Simulation summary

TaIr2Zn (Pmmm)
functional: DFT-r2SCAN
E_f: -0.58 eV per atom

C16H13N3O4 (P-1, triclinic)
functional: r²SCAN+rVV10
E_f: -0.12 eV per atom

K2US3 (potassium uranium sulfide) (C2/m, monoclinic)
functional: r²SCAN+rVV10
E_f: -1.75 eV per atom

BaSr2RuO6 (barium strontium ruthenium oxide) (P21/c, monoclinic)
functional: DFT-r2SCAN
E_f: -2.26 eV per atom

MnTi4S8 (manganese titanium sulfide) (C2/m, monoclinic)
functional: DFT-r2SCAN
E_f: -1.51 eV per atom

CeInGa2I6 (cerium indium gallium iodide) (R3, rhombohedral)
functional: r²SCAN+U
E_f: -0.89 eV per atom

Ba3Co4Si16 (barium cobalt silicide) (I4/mmm, tetragonal)
functional: DFT-r2SCAN
E_f: -0.17 eV per atom

TlSn5Br12 (C2/m)
functional: r²SCAN+rVV10
E_f: -0.76 eV per atom

TlAg3TiTe4 (thallium silver titanium telluride) (P-43m, cubic)
functional: r²SCAN+rVV10
E_f: -0.31 eV per atom

Fe3OF5 (P21)
functional: r²SCAN+U
E_f: -2.35 eV per atom

YPdSb (P63mc)
functional: DFT-r2SCAN
E_f: -1.19 eV per atom

Sr2Pt3O8 (C2/m)
functional: DFT-r2SCAN
E_f: -1.49 eV per atom